Simulation summary

Task: estimate the HSE06 result for a neutral indium-site vacancy in In$_{3}$CuPd$_{2}$La$_{3}$ (space group P31m, #157) (vs. pure elements, 27 atoms/cell) (remark: doubtful: it includes the strain energy of another functional's geometry).
Answer: defect formation energy 1.88 eV

Task: estimate the WC result for a (110) slab of Cr$_{8}$W (space group I4/mmm, #139) (6.1 Å thick film).
Answer: D(E) averaged from about 0.2 eV below to about 0.2 eV above E$_{F}$ 1.182 states/eV per atom

Task: estimate the PBEsol result for InNbTi$_{2}$ (space group P4/mmm, #123).
Answer: V/N 17.7 Å3/atom

Task: estimate the LAK result for a neutral gallium-site vacancy in ordered In$_{0.25}$Ga$_{0.25}$Al$_{0.5}$P (space group R3m, #160) (supercell of 32 atoms) (remark: doubtful: the moment doesn't fit the electron count, so bands are partly filled on this k-mesh).
Answer: total magnetic moment per cell 1.222 Bohr magnetons and max. atomic spin moment m$_{s}$ 0.323 Bohr magnetons

Task: estimate the r2SCAN result for a (10$\bar{1}$1) slab of PdIr$_{2}$Y$_{4}$ (space group R$\bar{3}$m, #166) (8.2 Å thick film).
Answer: surface energy 1.41 J/m^2

Task: estimate the HSE06 result for a neutral gallium-site vacancy (12-fold site) in Ga$_{5}$RhSc (space group P4/mmm, #123) (vs. pure elements, 28 atoms/cell) (remark: doubtful: it includes the strain energy of another functional's geometry).
Answer: defect formation energy 1.29 eV

Q: What does HSE06 give for AlGa$_{3}$N$_{3}$P (space group R3m, #160)?
A: The computed widest band gap in the vicinity of the Fermi level is 0.912 eV and the computed HOMO-LUMO gap is 0.912 eV.

Q: What does r2SCAN+D3(BJ) give for Sn$_{3}$Zr$_{2}$S$_{10}$ (space group P$\bar{3}$m1, #164)?
A: The a-axis lattice constant is 3.664 Å and the lattice constant c is 29.51 Å.

Task: estimate the r2SCAN+rVV10 result for a nickel-for-bismuth substitution in Bi$_{2}$MgO$_{6}$ (space group P4$_{2}$/mnm, #136) (on 1 of 8 sublattice sites).
Answer: total magnetic moment per cell 1 Bohr magnetons and max. atomic spin moment m$_{s}$ 0.162 Bohr magnetons

Q: What does HSE06 give for a silver-for-titanium substitution in CuTiZr (space group P4/nmm, #129) (on 1 of 8 sublattice sites)?
A: The energy of substitution is 1.58 eV.

Q: What does PBEsol give for a (110) slab of Zn$_{5}$Pd$_{4}$Zr (space group P4/mmm, #123) (8.7 Å thick film)?
A: The surface energy is 1.47 J/m^2.

Task: estimate the r2SCAN+D3(BJ) result for H$_{4}$Hg$_{2}$N$_{2}$BrCl (space group Pmm2, #25).
Answer: V/N 15.8 Å3/atom

Q: What does OFR2 give for Cr3Si-type Nb$_{3}$Si?
A: The D(E) averaged from about 0.4 eV below to about 0.4 eV above E$_{F}$ is 1.067 states/eV per atom.

Task: estimate the optB88-vdW result for a lutetium-for-scandium substitution (15-fold site) in Sc$_{5}$Si$_{3}$ (space group P6$_{3}$/mcm, #193) (on 1 of 30 sublattice sites).
Answer: D(E) averaged from about 0.4 eV below to about 0.4 eV above E$_{F}$ 0.682 states/eV per atom

Q: What does HSEsol give for AcNa$_{2}$RbI$_{6}$ (space group R3, #146)?
A: The computed widest band gap in the vicinity of the Fermi level is 4.733 eV and the computed HOMO-LUMO gap is 4.733 eV.

Task: estimate the PBEsol+DMFT result for MgNi5As2 (space group C2/m).
Answer: largest long-lived d-shell local moment in the paramagnetic state 0.115 Bohr magnetons, max. instantaneous d moment 0.997 Bohr magnetons and ratio of the quasiparticle effective mass to the band mass 1.414